DFT results

At the DD-r2SCANH level, BeP2O6 (space group P61) shows an excess of the smallest direct bandgap over the fundamental bandgap at the DD-r2SCANH level of 0.10 eV.